DFT results

Sc2RuZn2 [I4/mmm]; PET-OMat-S (machine-learned potential); bulk modulus B 96 GPa
MgYSc2O [P4/mmm]; DFT (PBEsol); bulk modulus B 83 GPa
post-perovskite CaRuO₃; DFT (PBEsol); bulk modulus B 178 GPa
Rb2BeO2 [Ibam]; DFT (PBEsol); bulk modulus B 27 GPa
FrLuO₂ [P6₃/mmc, #194]; hybrid DFT (HSE06); bulk modulus B 88 GPa
In₂GaSe₃ [C2/m, #12]; PET-OMat-S+D3(BJ) (machine-learned potential); bulk modulus B 25 GPa
MoRu2IrAl2 [I4mm]; PET-OMAD-S (machine-learned potential); bulk modulus B 242 GPa
HfZr₃N₄ [Pmmm, #47]; DFT (PBEsol); bulk modulus B 273 GPa
SrMgZn₂Ga [Imm2, #44]; DFT (PBEsol); bulk modulus B 49 GPa
LiNbTe2 [P63/mmc]; DFT (PBEsol); bulk modulus B 55 GPa
TiMo₃N₄ [P3̄m1, #164]; DFT (PBEsol); bulk modulus B 357 GPa
HfRhPtAu [Pmmm]; DFT (PBEsol); bulk modulus B 232 GPa